Computed values

r2SCAN predicts that Y5IrAu2 (space group Pbam) has a colour CIELAB (L*) of 75, a colour CIELAB (a*) of 0.00, a colour CIELAB (b*) of 10 and a colour CIELAB (C*) of 10.

r2SCAN gives Au2 Sc3 Zn9 (space group Immm) a states at Fermi level with spin-orbit coupling of 0.49 per eV per atom.

r²SCAN+U+rVV10 gives Mn(N2H5)Cl3·2H2O (space group P21/c) an electron density of states mass of 0.60 m_e, an effective density of conduction states at 300 K of 1.2e+19 per cm³, a distance to the next conduction band of its spin of 0.26 eV, a hole density of states mass of 25 m_e, an effective density of valence states at 300 K of 3.2e+21 per cm³ and a distance to the next valence band of its spin of 0.00 eV.

r2SCAN gives Ru2CrAl (space group P4/mmm) a permittivity at 633 nm (ε1) of 7.7 and a permittivity at 633 nm (ε2) of 46.

r2SCAN gives La4PdSn8 (space group Pmm2) a plasma frequency of 3.25 eV, a rms Fermi velocity of 5.77 ×10⁵ m/s, a resistivity times mean free path of 28.9 ×10⁻¹⁶ Ω m², a lowest plasma frequency of 1.41 eV, a highest plasma frequency of 4.07 eV and a resistivity times mean free path along best axis of 18.7 ×10⁻¹⁶ Ω m².

r2SCAN predicts that CaMg4Si3 (space group P4/mmm) has a shear modulus of 40.4 GPa, a Young's modulus of 98.7 GPa, a Poisson ratio of 0.22, a density of 2.16 g/cm³, a hydrostatic bulk modulus of 58.7 GPa and a universal anisotropy index of 0.13.

r2SCAN predicts that SrGaSbO5 (space group C2/c) (remark: elastically unstable) has a density of 5.56 g/cm³.

r²SCAN+rVV10 predicts that KCuZrTe3 (space group P21/m) has a volume of 29.6 Å³ per atom.

r2SCAN gives NaVP2S6 (space group Fdd2) a hole mass (along b) of 6.5 m_e, a hole mass (along a) of 9.8 m_e and a hole mass (along c) of 15 m_e.

r2SCAN gives Au3 Ca3 In1 (space group C2/m) a mean Bader charge (Ca) of 1.41 e, a mean Bader charge (Au) of -1.42 e and a mean Bader charge (In) of 0.03 e.

r2SCAN predicts that Au1 N4 Zr6 (space group Cmcm) has a calculated band gap of 0.00 eV.

r2SCAN gives Hg1 Rh2 S4 (space group Fd-3m) a mean Bader charge (Hg) of 0.56 e, a mean Bader charge (Rh) of 0.64 e and a mean Bader charge (S) of -0.46 e.

r²SCAN+rVV10 predicts that C13H18N2O4 (space group P-1) has a calculated band gap of 3.12 eV.

r2SCAN predicts that Pd5AgAs2 (space group Immm) has a permittivity at 633 nm (ε1) of -8.8 and a permittivity at 633 nm (ε2) of 16.

HSE06 gives Cs3 I7 In2 (space group I4/mmm) a calculated band gap of 0.00 eV.

r²SCAN + spin-orbit coupling predicts that As2 Ba2 O7 (space group P-1) has a valence spin splitting of 0.00 meV, a valence spin splitting coefficient α of 0.00 eV Å, a conduction spin splitting of 0.00 meV and a conduction spin splitting coefficient α of 0.00 eV Å.

r2SCAN gives As1 Rh1 Zr1 (space group Pnma) a plasma frequency of 0.85 eV, a rms Fermi velocity of 2.75 ×10⁵ m/s, a resistivity times mean free path of 205 ×10⁻¹⁶ Ω m², a lowest plasma frequency of 0.84 eV, a highest plasma frequency of 0.88 eV and a resistivity times mean free path along best axis of 195 ×10⁻¹⁶ Ω m².

r2SCAN gives Bi2 Ca1 P2 Pt7 (space group I4/mmm) a volume of 19.4 Å³ per atom.

r2SCAN predicts that V2Mn3 (space group I4/mmm) has a volume of 13.7 Å³ per atom.

r²SCAN+U predicts that Mo17O47 (space group P1) has a mean Bader basin volume (Mo) of 9.2 Å³ and a mean Bader basin volume (O) of 14.2 Å³.

When BaZnFe6O11 (R-3m) is measured, the saturation moment per atom is 0.484 μB (Y-type hexaferrite). r²SCAN+U gives BaZnFe6O11 (space group R-3m) a net magnetic moment of 0.53 μB per atom.

r²SCAN + spin-orbit coupling gives C11H20Cl3GaN2 (space group P-1) a valence spin splitting of 0.00 meV, a valence spin splitting coefficient α of 0.00 eV Å, a conduction spin splitting of 0.00 meV and a conduction spin splitting coefficient α of 0.00 eV Å.

r2SCAN gives Au4 Ca1 Sb1 (space group F-43m) an interband ε2 (0.5 eV) of 1.4, an interband ε2 (0.75 eV) of 34, an interband ε2 (1 eV) of 23, an interband ε2 (1.25 eV) of 24, an interband ε2 (1.5 eV) of 30 and an interband ε2 (2 eV) of 22.

r2SCAN predicts that Co4 Si1 Y1 (space group P-6m2) has a field gradient Vzz (Y) of 6.78 ×10²¹ V/m², a field gradient's asymmetry (Y) of 0.00, a field gradient Vzz (Si) of -2.79 ×10²¹ V/m² and a field gradient's asymmetry (Si) of 0.00.